{"formula": "unmodified GaN (10-10) surface", "case": "ordered monolayer of the phosphonic acid C11H25O3P (R-PO(OH)2 → RPO3H* + H*, R = undecyl, H* on a surface anion), 4.06 molecules per nm², 2 per cell", "xc": "rev-vdW-DF2", "remark": "this kind of calculation missed its lab check; such tilts were far too large; protons moved, so the layer isn't quite the equation's product", "mean tilt angle θ of the tails relative to the surface normal [deg]": 43}
{"formula": "clean (001) surface of monoclinic HfO2", "case": "ordered monolayer of the carboxylic acid C7H5F9O2 (R-COOH → RCOO* + H*, R = 1H,1H,2H,2H-perfluorohexyl, H* on a surface anion), 2.53 molecules per nm², 2 per cell", "xc": "rev-vdW-DF2", "remark": "this kind of calculation missed its lab check; such tilts were far too large; includes a rearrangement of the surface", "mean tilt angle θ of the tails relative to the surface normal [deg]": 61}
{"formula": "bare Rh(111) substrate", "case": "ordered monolayer of the amine C4H11N (R-NH2 → RNH2*, R = butyl), 4.6 molecules per nm², 2 per cell", "xc": "rev-vdW-DF2", "remark": "this kind of calculation missed its lab check; such tilts were far too large", "mean tilt angle θ of the tails relative to the surface normal [deg]": 19.5}
{"formula": "bare Al(111) substrate", "case": "ordered monolayer of the amine C6H7N (R-NH2 → RNH2*, R = phenyl), 4.84 molecules per nm², 2 per cell", "xc": "rev-vdW-DF2", "remark": "this kind of calculation missed its lab check; such tilts were far too large; not every molecule is bonded to the surface", "mean tilt angle θ of the tails relative to the surface normal [deg]": 28}
{"formula": "bare Ru(0001)", "case": "ordered monolayer of the carboxylic acid C19H38O2 (R-COOH → RCOO* + ½ H2, R = octadecyl), 4.54 molecules per nm², 2 per cell", "xc": "rev-vdW-DF2", "remark": "this kind of calculation missed its lab check; such tilts were far too large", "mean tilt angle θ of the tails relative to the surface normal [deg]": 38.5}
{"formula": "bare θ-TaN(0001), ending in Ta", "case": "ordered monolayer of the thiol C6H6S (R-SH → RS* + ½ H2, R = phenyl), 4.48 molecules per nm², 2 per cell", "xc": "rev-vdW-DF2", "remark": "this kind of calculation missed its lab check; such tilts were far too large; a ring has leant over, and binds through its carbons", "mean tilt angle θ of the tails relative to the surface normal [deg]": 48}
{"formula": "bare TiO2(110) in the rutile structure", "case": "ordered monolayer of the phosphonic acid C12H24F3O3P (R-PO(OH)2 → RPO3H* + H*, R = 12,12,12-trifluorododecyl, H* on a surface anion), 3.49 molecules per nm², 2 per cell", "xc": "rev-vdW-DF2", "remark": "this kind of calculation missed its lab check; sensitive to the slab's thickness; such tilts were far too large; protons moved, so the layer isn't quite the equation's product", "mean tilt angle θ of the tails relative to the surface normal [deg]": 50.5}
{"formula": "bare tetragonal SrTiO3(001), SrO-ended", "case": "ordered monolayer of the sulfonic acid C4H10O3S (R-SO3H → RSO3* + H*, R = butyl, H* on a surface anion), 4.95 molecules per nm², 3 per cell", "xc": "rev-vdW-DF2", "remark": "this kind of calculation missed its lab check; such tilts were far too large", "mean tilt angle θ of the tails relative to the surface normal [deg]": 28}